Formula	Space group	Functional	Result
rhombohedral MgGeO$_{3}$	#146	r²SCAN	mean electron effective mass 0.34 m_e
orthorhombic Al$_{2}$ZnCo	#63	r²SCAN	density of states within about 0.2 eV of the Fermi level 0.310 states/eV per atom; spin polarisation near the Fermi level 7.24 %; shear modulus (Hill average) 66.40 GPa; Young's modulus (Hill average) 167.6 GPa; largest spin moment on one atom 0.565 μB; Poisson's ratio (Hill average) 0.262